EAM (force field) predicts that TiAg3 (P63/mmc) has a lowest optical phonon frequency at Γ (imaginary shown as negative) of 70.48 cm-1.

GGA-PBEsol predicts that rhombohedral ScAlPAs (R3m) (+0.5% (11-20) biaxial strain) has a lowest optical phonon frequency at Γ (imaginary shown as negative) of 20.51 cm-1, a ⟨ε∞⟩ of 9.382 and a zero-frequency electronic refractive index (directional average) of 3.063.

r2SCAN+D3(BJ)-ATM predicts that orthorhombic SrSnO3 (Imma) has a lowest optical phonon frequency at Γ (imaginary shown as negative) of 73.43 cm-1, a ⟨ε∞⟩ of 3.949 and a zero-frequency electronic refractive index (directional average) of 1.987.

PET-MAD-S 1.6 (machine-learned potential) gives Fr2KYBr6 (Fm-3m) a lowest optical phonon frequency at Γ (imaginary shown as negative) of 17.08 cm-1.

r²SCAN gives monoclinic PdAuZn (Cm) a lowest optical phonon frequency at Γ (imaginary shown as negative) of 65.56 cm-1.

r²SCAN predicts that monoclinic Rb4TeSeS4 (Cm) (with the lattice vectors of Cs4TeSeS4) has a lowest optical phonon frequency at Γ (imaginary shown as negative) of 30.10 cm-1.

SevenNet-0 (machine-learned potential) predicts that monoclinic Na2PdO3 (C2/m) has a lowest optical phonon frequency at Γ (imaginary shown as negative) of 124.0 cm-1.

HSE06+D3(BJ) predicts that ZrS2 (R-3m) (+0.5% biaxial strain in the (0001) plane) has a lowest optical phonon frequency at Γ (imaginary shown as negative) of 26.43 cm-1.